Computed values

Crystal & Space group & Case & Method & Remark & Result \\
\hline
a-InGaZnO4 at a low density of 4.75 g/cm³ & - & O atom (bonded to 1 In, 1 Ga and 1 Zn; 3.92 Å from the defect) (the lower in shift of 2 such) at interstitial H (charge +1; as a hydroxyl; nearest metals Zn at 2.5 Å, Ga at 2.6 Å, Zn at 2.6 Å, In at 2.6 Å and In at 2.8 Å) & r2SCAN & not checked against measurements; a learned potential made the glass; without the cell's charged background, about 0.2 eV higher per unit of positive charge; with the core hole its sign may differ & initial-state oxygen 1s core-electron binding energy minus its mean value in the film without defects -0.29 eV; initial-state ΔBE(O 1s) vs. the same atom without the defect 0.06 eV \\
α-quartz SiO2(0001) with 9.7 geminal silanols per nm² & - & ordered monolayer of the aminosilane C12H29NSi (O-H* + R-SiMe2(NMe2) → O-SiMe2R* + HNMe2, R = octyl), 3.25 molecules per nm², 2 per cell & optB88-vdW on rev-vdW-DF2 geometries & this kind of calculation missed its lab check; such changes were mostly too negative & ΔWF upon coating (vacuum-level offset, band bending not included) -1.41 eV \\
CH2C(CH)CH2 adsorbed on Ru(10-15) & - & - & rev-vdW-DF2 & this method missed its lab check & formation energy referenced to gas-phase CH4 and H2 2.22 eV \\
single Fe atom on freestanding pristine monolayer GaS & - & in the ground-state configuration & r2SCAN+rVV10 & - & normal distance to the central plane of the 2D layer 0.00 Å; electrons lost by Fe according to Bader charge analysis 0.02 e; Hirshfeld spin moment of Fe 1.92 μ_B; total magnetisation 2 μ_B; shortest Fe–Ga distance d_min 2.40 Å \\
Si(100)-(2×1)-H phase with all dimers doubly occupied as H–Si–Si–H & - & band of the symmetric C-H stretch of CH2 bonded to two C (mixed with the symmetric C-H stretch of CH2 bonded to C and Si; one mode per cell) at the reacting site after the step Si-H* + Si(nPr)Cl3 → Si-Si(nPr)Cl2* + HCl, computational cell 1.2 nm² in area & rev-vdW-DF2 & not checked against measurements; the product may have lower forms & surface-normal component of the infrared intensity per cell 3.3 km/mol \\
amorphous SiO2 (OH/Si = 1/6, modeled as Si36O75H6) & - & one HF molecule, single-cell bottleneck in a ring containing 13 silicon and 13 oxygen atoms, center-to-nearest-atom distance 2.08 Å in the pristine glass, closest approach 1.59 Å between H and O & r2SCAN+rVV10 & the glass is a bond-switching model & distance covered in the barrier-crossing hop 3.8 Å; maximum net host-atom displacement Δr_max for the jump 1.0 Å; hopping barrier for that one jump from its shallower minimum, using coarser settings 0.29 eV; activation energy for that single hop out of the deeper well (coarser computational settings) 0.55 eV \\
Mo & Im-3m & free-standing 1.78 nm thick (110) film, 8 atomic layers, 300 K, current along [1-1-1] & RPBE on rescaled r2SCAN geometries & not checked against measurements & width-normalized ballistic conductance at ΔEF = -0.2 eV 29.5 G₀/nm; width-normalized ballistic conductance at ΔEF = -0.1 eV 29.8 G₀/nm; width-normalized ballistic conductance at ΔEF = +0.1 eV 31.8 G₀/nm; width-normalized ballistic conductance at ΔEF = +0.2 eV 34.1 G₀/nm \\
ferroelectric orthorhombic HfO2 & - & Mn at the Hf position (MnHf), dopant-favourable growth limit, (Δμ_Mn, Δμ_Hf) = (-2.88, -8.03) eV with respect to the elements & r2SCAN with HSE06 band edges & a lower state may be missing; not checked against measurements & energy of formation for net charge +3 with the electron chemical potential at the VBM 0.72 eV \\
clean α-Al2O3(0001) slab & - & surface Al atom (bonded to 5 O; 1.5 Å below the adsorbate-free surface's top heavy atom) beside reacted BCl3 (split into BCl2 (on Al and O) and Cl (on Al)), adsorbate coverage of 0.73 per nm² & PBEsol ΔSCF on r2SCAN+rVV10 geometries & its lab check passed, but had no case like this; its calibration, in a metal, may not carry over; other products may be lower & Al 2p3/2 core-level binding energy (CLBE, from the surface's pre-adsorption vacuum level, aligned to one measured peak) 78.78 eV \\
(Y, Ge)-codoped Hf0.5Zr0.5O2 in the antipolar Pbca structure (6.25% and 3.12% cation substitution, respectively, with compensating vacancies at 1.56% of O sites) & - & σ = 0, single SQS configuration, Zr15Hf14Y2GeO63 & r2SCAN+rVV10 & - & volume per cation site 33.45 Å3 \\
H-covered InP(001)-2×2 & - & reaction AsH3(g) + H* → AsH2* + H2(g) (exchange with a surface group; the molecule's H atom bonds to the surface group's H atom, and the rest of the molecule stays on the surface) at a surface P atom, one H on each dimer, 1.39 nm² cell & ωB97M-V//r2SCAN+rVV10 & not checked against measurements & activation energy from the adsorbed state 2.12 eV; TS energy vs. separated reactants 1.72 eV; ΔE‡_rev (adsorbed products) 1.27 eV; maximum uphill energy along the full pathway through desorption, from any state to any later one 2.12 eV \\
H atom loss from gaseous AlH(NiPr2) to form Al(NiPr2) & - & - & ωB97M-V//ωB97X-D3(BJ) & not checked against measurements & energy required to break the bond at T = 0 K 1.60 eV \\